Tm2(CN2)3 [C2/m]
functional: r2SCAN+rVV10
ρ_calc: 5.76 g/cc
energy relative to competing phases: -184 meV per atom

copper indium oxide (Cu3In3O8) [P21/c, no. 14]
functional: r²SCAN
ρ_calc: 6.50 g/cc
energy relative to competing phases: 32 meV per atom
cohesive energy: 4.26 eV/atom

yttrium iron silicide (YFeSi) [P4/nmm, no. 129]
functional: r2SCAN+rVV10
ρ_calc: 5.25 g/cc
energy relative to competing phases: 60 meV per atom
electronic DOS g(EF): 0.35 per eV per atom

AlSbO3 [R3m, no. 160]
functional: r2SCAN+rVV10
ρ_calc: 5.81 g/cc
energy relative to competing phases: 114 meV per atom
cohesive energy: 5.30 eV/atom

PrLu31O32(O2)16 [Cm, no. 8]
functional: r²SCAN
ρ_calc: 9.35 g/cc
energy relative to competing phases: 28 meV per atom

barium palladium oxide (BaPdO2) [Cmcm, no. 63]
functional: r²SCAN
ρ_calc: 6.02 g/cc
energy relative to competing phases: 21 meV per atom
cohesive energy: 4.76 eV/atom

In3TeSe3 [R-3, no. 148]
functional: r2SCAN+rVV10
ρ_calc: 5.69 g/cc
energy relative to competing phases: 109 meV per atom
cohesive energy: 3.15 eV/atom
electronic DOS g(EF): 0.20 per eV per atom

ZnSbI [Cmcm, no. 63]
functional: rev-vdW-DF2
ρ_calc: 5.07 g/cc
energy relative to competing phases: 6 meV per atom

Hf4TaN4 [I4/m]
functional: r²SCAN
ρ_calc: 14.04 g/cc
energy relative to competing phases: 74 meV per atom
cohesive energy: 7.47 eV/atom
electronic DOS g(EF): 0.27 per eV per atom

zirconium platinum phosphide (Zr26PtP27) [Fm-3m, no. 225]
functional: r²SCAN
ρ_calc: 5.67 g/cc
energy relative to competing phases: 83 meV per atom
cohesive energy: 5.98 eV/atom
electronic DOS g(EF): 0.43 per eV per atom

BeCdSn2As4 [I-42m]
functional: r2SCAN+rVV10
ρ_calc: 5.53 g/cc
energy relative to competing phases: 10 meV per atom
cohesive energy: 3.26 eV/atom

LiCu2 [Fd-3m]
functional: r²SCAN
ρ_calc: 5.57 g/cc
energy relative to competing phases: -13 meV per atom
cohesive energy: 3.16 eV/atom
electronic DOS g(EF): 0.32 per eV per atom

Co5Al4Si [P4/mmm]
functional: r²SCAN
ρ_calc: 6.44 g/cc
energy relative to competing phases: 15 meV per atom
cohesive energy: 4.78 eV/atom
electronic DOS g(EF): 0.31 per eV per atom

hafnium niobium carbide (HfNb5C6) [C2/m, no. 12]
functional: r²SCAN
ρ_calc: 8.65 g/cc
energy relative to competing phases: 3 meV per atom
cohesive energy: 7.73 eV/atom
electronic DOS g(EF): 0.33 per eV per atom

Ba7SrCu24O32 [Fmmm]
functional: r2SCAN+U
ρ_calc: 5.43 g/cc
energy relative to competing phases: 12 meV per atom

CsSb2F7 [C2/c]
functional: r²SCAN
ρ_calc: 4.62 g/cc
energy relative to competing phases: -9 meV per atom
cohesive energy: 3.85 eV/atom

V3GaN [Cmcm], no spin
functional: r²SCAN
ρ_calc: 6.68 g/cc
cohesive energy: 5.10 eV/atom
electronic DOS g(EF): 0.676 per eV per atom

mercury cadmium sulfide (HgCd4S5) [R3m, no. 160]
functional: optB86b-vdW
ρ_calc: 5.29 g/cc
energy relative to competing phases: 9 meV per atom
experiment: HgCd4S5 (phase not stated): density = 5.492 g/cm³ (orthorhombic, X-ray density from lattice parameters)

tungsten molybdenum oxide (WMo2O8) [Cmmm, no. 65]
functional: r2SCAN+rVV10
ρ_calc: 5.76 g/cc
energy relative to competing phases: 43 meV per atom
cohesive energy: 6.09 eV/atom
electronic DOS g(EF): 0.25 per eV per atom

intermetallic Sc2Zr2Co2In5 [P2/m, no. 10]
functional: r²SCAN
ρ_calc: 7.16 g/cc
energy relative to competing phases: 0 meV per atom
cohesive energy: 4.14 eV/atom
electronic DOS g(EF): 0.53 per eV per atom

palladium rhodium telluride (PdRh2Te6) [C2/m, no. 12]
functional: r2SCAN+rVV10
ρ_calc: 8.22 g/cc
energy relative to competing phases: 15 meV per atom
cohesive energy: 3.88 eV/atom
electronic DOS g(EF): 0.37 per eV per atom

Sc3GaN2 [P63/mmc]
functional: r2SCAN+rVV10
ρ_calc: 4.55 g/cc
energy relative to competing phases: 41 meV per atom
cohesive energy: 5.91 eV/atom
electronic DOS g(EF): 0.32 per eV per atom

barium manganese vanadium oxide (BaMn2V2O8) [I41/acd, no. 142]
functional: r2SCAN+U
ρ_calc: 4.60 g/cc
energy relative to competing phases: -27 meV per atom

intermetallic Ti8W2Ir [C2/m, no. 12], NSP calculation
functional: r²SCAN
ρ_calc: 8.80 g/cc
cohesive energy: 5.72 eV/atom
electronic DOS g(EF): 1.057 per eV per atom